Simulation summary

According to r2SCAN+rVV10, (In2O3)0.37(ZnO)0.342(SnO2)0.288 glass (remark: a learned potential made the glass) has a density of 6.702 g/cm³, a Young's modulus of 116 GPa, an average coordination number of the cations of 5.43, a bond length averaged over all bonds of 2.113 Å and a formation energy relative to the pure elements of -1.74 eV atom⁻¹.
According to r2SCAN+rVV10, Ge49Sb19Te32 glass (remark: a learned potential made the glass) has a density of 5.635 g/cm³, a Young's modulus of 38.5 GPa, an average number of nearest neighbors per atom of 3.23, a bond length averaged over all bonds of 2.658 Å and a formation energy relative to the pure elements of 0.0957 eV atom⁻¹.
At the r2SCAN+rVV10 level, 90.5La2O3·9.5SiO2 glass (remark: a learned potential made the glass) shows a density of 6.090 g/cm³, a Young's modulus of 76.6 GPa, an average coordination number of the cations of 6.17, a bond length averaged over all bonds of 2.421 Å and a formation energy relative to the pure elements of -3.64 eV atom⁻¹.
According to r2SCAN+rVV10, Ge8Se36S56 glass (remark: a learned potential made the glass) has a density of 2.989 g/cm³, a Young's modulus of 10.3 GPa, an average number of nearest neighbors per atom of 2.16, a bond length averaged over all bonds of 2.213 Å and a formation energy relative to the pure elements of 0.0197 eV atom⁻¹.
According to r2SCAN+rVV10, 74.2SiO2·13.2B2O3·9.4Al2O3·3.1Na2O glass (remark: a learned potential made the glass) has a density of 2.263 g/cm³, a Young's modulus of 58.5 GPa, an average coordination number of the cations of 3.92, a bond length averaged over all bonds of 1.674 Å and a formation energy relative to the pure elements of -2.88 eV atom⁻¹.
At the r2SCAN+rVV10 level, amorphous Hf54Y36Sr10 oxynitride with 20% N (remark: a learned potential made the glass) shows a density of 7.443 g/cm³, a Young's modulus of 124 GPa, an average coordination number of the cations of 6.10, a bond length averaged over all bonds of 2.239 Å and a formation energy relative to the pure elements of -3.31 eV atom⁻¹.
At the r2SCAN+rVV10 level, Sb11Se89 glass (remark: a learned potential made the glass) shows a density of 4.496 g/cm³, a Young's modulus of 13.6 GPa, an average number of nearest neighbors per atom of 2.16, a bond length averaged over all bonds of 2.456 Å and a formation energy relative to the pure elements of 0.0314 eV atom⁻¹.
At the r2SCAN+rVV10 level, amorphous Zr65Ta35 oxide (remark: a learned potential made the glass) shows a density of 6.489 g/cm³, a Young's modulus of 127 GPa, an average coordination number of the cations of 6.33, a bond length averaged over all bonds of 2.089 Å and a formation energy relative to the pure elements of -3.42 eV atom⁻¹.
According to r2SCAN, glassy W74Ta26 (remark: a learned potential made the glass) has a density of 17.86 g/cm³, an average number of nearest neighbors per atom of 12.8, a bond length averaged over all bonds of 2.914 Å and a formation energy relative to the pure elements of 0.306 eV atom⁻¹.
According to r2SCAN, glassy Co60Hf13B27 (remark: a learned potential made the glass) has a density of 9.717 g/cm³, an average number of nearest neighbors per atom of 11.7, a bond length averaged over all bonds of 2.443 Å and a formation energy relative to the pure elements of -0.153 eV atom⁻¹.
According to r2SCAN+rVV10, 68.4TiO2·19.7Ta2O5·11.8Al2O3 glass (remark: a learned potential made the glass) has a density of 5.239 g/cm³, a Young's modulus of 112 GPa, an average coordination number of the cations of 5.43, a bond length averaged over all bonds of 1.926 Å and a formation energy relative to the pure elements of -3.18 eV atom⁻¹.
According to r2SCAN+rVV10, 59.5SnO2·14.3Ga2O3·21.4SiO2·4.8Al2O3 glass (remark: a learned potential made the glass) has a density of 5.355 g/cm³, a Young's modulus of 114 GPa, an average coordination number of the cations of 5.22, a bond length averaged over all bonds of 1.953 Å and a formation energy relative to the pure elements of -2.10 eV atom⁻¹.
At the r2SCAN+rVV10 level, amorphous Si59Zr24B17 oxide (remark: a learned potential made the glass) shows a density of 2.888 g/cm³, a Young's modulus of 61.7 GPa, an average coordination number of the cations of 4.23, a bond length averaged over all bonds of 1.734 Å and a formation energy relative to the pure elements of -3.04 eV atom⁻¹.
According to r2SCAN+rVV10, (SnO2)0.78(In2O3)0.189(Ga2O3)0.03 glass (remark: a learned potential made the glass) has a density of 6.602 g/cm³, a Young's modulus of 121 GPa, an average coordination number of the cations of 5.75, a bond length averaged over all bonds of 2.088 Å and a formation energy relative to the pure elements of -1.77 eV atom⁻¹.
According to r2SCAN+rVV10, 66.7SiO2·16Y2O3·12B2O3·5.3Al2O3 glass (remark: a learned potential made the glass) has a density of 3.120 g/cm³, a Young's modulus of 76.5 GPa, an average coordination number of the cations of 4.45, a bond length averaged over all bonds of 1.848 Å and a formation energy relative to the pure elements of -3.13 eV atom⁻¹.
At the r2SCAN+rVV10 level, Si23Te77 glass (remark: a learned potential made the glass) shows a density of 4.783 g/cm³, a Young's modulus of 16.9 GPa, an average number of nearest neighbors per atom of 2.50, a bond length averaged over all bonds of 2.607 Å and a formation energy relative to the pure elements of 0.0455 eV atom⁻¹.
At the r2SCAN+rVV10 level, 31.6In2O3·43.4SnO2·25WO3 glass (remark: a learned potential made the glass) shows a density of 6.889 g/cm³, a Young's modulus of 96.4 GPa, an average coordination number of the cations of 5.83, a bond length averaged over all bonds of 2.080 Å and a formation energy relative to the pure elements of -1.89 eV atom⁻¹.
According to r2SCAN+rVV10, Hf0.58Zr0.3Al0.12O0.91N0.687 glass (remark: a learned potential made the glass) has a density of 8.118 g/cm³, a Young's modulus of 157 GPa, an average coordination number of the cations of 5.90, a bond length averaged over all bonds of 2.118 Å and a formation energy relative to the pure elements of -2.76 eV atom⁻¹.
According to r2SCAN+rVV10, Si0.8Al0.2O0.797N0.735 glass (remark: a learned potential made the glass) has a density of 2.850 g/cm³, a Young's modulus of 162 GPa, an average coordination number of the cations of 4.03, a bond length averaged over all bonds of 1.721 Å and a formation energy relative to the pure elements of -1.99 eV atom⁻¹.
At the r2SCAN+rVV10 level, 44.4Al2O3·49.6HfO2·6Ta2O5 glass (remark: a learned potential made the glass) shows a density of 6.175 g/cm³, a Young's modulus of 144 GPa, an average coordination number of the cations of 5.38, a bond length averaged over all bonds of 1.952 Å and a formation energy relative to the pure elements of -3.38 eV atom⁻¹.
At the r2SCAN+rVV10 level, amorphous Si80Al20 oxide (remark: a learned potential made the glass) shows a density of 2.306 g/cm³, a Young's modulus of 72.5 GPa, an average coordination number of the cations of 4.06, a bond length averaged over all bonds of 1.650 Å and a formation energy relative to the pure elements of -3.00 eV atom⁻¹.
According to r2SCAN+rVV10, Ge23Sb6Se47S24 glass (remark: a learned potential made the glass) has a density of 3.735 g/cm³, a Young's modulus of 12.5 GPa, an average number of nearest neighbors per atom of 2.53, a bond length averaged over all bonds of 2.358 Å and a formation energy relative to the pure elements of -0.177 eV atom⁻¹.
At the r2SCAN+rVV10 level, 72.9Nb2O5·14Ta2O5·13.1TiO2 glass (remark: a learned potential made the glass) shows a density of 4.710 g/cm³, a Young's modulus of 76.4 GPa, an average coordination number of the cations of 5.59, a bond length averaged over all bonds of 1.959 Å and a formation energy relative to the pure elements of -2.90 eV atom⁻¹.
At the r2SCAN+rVV10 level, 73.4SnO2·19.6Al2O3·7Ga2O3 glass (remark: a learned potential made the glass) shows a density of 5.669 g/cm³, a Young's modulus of 150 GPa, an average coordination number of the cations of 5.43, a bond length averaged over all bonds of 1.983 Å and a formation energy relative to the pure elements of -2.18 eV atom⁻¹.
At the r2SCAN+rVV10 level, As15Te35Se50 glass (remark: a learned potential made the glass) shows a density of 4.979 g/cm³, a Young's modulus of 15.9 GPa, an average number of nearest neighbors per atom of 2.25, a bond length averaged over all bonds of 2.562 Å and a formation energy relative to the pure elements of 0.0581 eV atom⁻¹.
According to r2SCAN+rVV10, amorphous Zr70La30 oxide (remark: a learned potential made the glass) has a density of 5.738 g/cm³, a Young's modulus of 117 GPa, an average coordination number of the cations of 6.61, a bond length averaged over all bonds of 2.246 Å and a formation energy relative to the pure elements of -3.71 eV atom⁻¹.
At the r2SCAN+rVV10 level, 37.9Al2O3·46.9ZrO2·15.2BaO glass (remark: a learned potential made the glass) shows a density of 4.276 g/cm³, a Young's modulus of 113 GPa, an average coordination number of the cations of 5.51, a bond length averaged over all bonds of 2.105 Å and a formation energy relative to the pure elements of -3.39 eV atom⁻¹.
At the a learned potential level, As15Sb25Se60 glass shows a density of 4.828 g/cm³, a number density (ρ_N) of 32.65 atoms/nm³ and an average number of nearest neighbors per atom of 2.536.
According to r2SCAN+rVV10, amorphous Hf66Si34 oxide (remark: a learned potential made the glass) has a density of 6.834 g/cm³, a Young's modulus of 106 GPa, an average coordination number of the cations of 5.41, a bond length averaged over all bonds of 1.981 Å and a formation energy relative to the pure elements of -3.43 eV atom⁻¹.
According to r2SCAN+rVV10, amorphous Ge14Te78Se8 (remark: a learned potential made the glass) has a density of 5.389 g/cm³, a Young's modulus of 18.4 GPa, an average number of nearest neighbors per atom of 2.41, a bond length averaged over all bonds of 2.706 Å and a formation energy relative to the pure elements of 0.0634 eV atom⁻¹.
According to r2SCAN+rVV10, Sb18Se53S29 glass (remark: a learned potential made the glass) has a density of 4.140 g/cm³, a Young's modulus of 14.1 GPa, a bond length averaged over all bonds of 2.434 Å and a formation energy relative to the pure elements of -0.00893 eV atom⁻¹.
At the r2SCAN+rVV10 level, 43.9Nb2O5·56.1ZrO2 glass (remark: a learned potential made the glass) shows a density of 4.832 g/cm³, a Young's modulus of 92.4 GPa, an average coordination number of the cations of 5.98, a bond length averaged over all bonds of 2.039 Å and a formation energy relative to the pure elements of -3.14 eV atom⁻¹.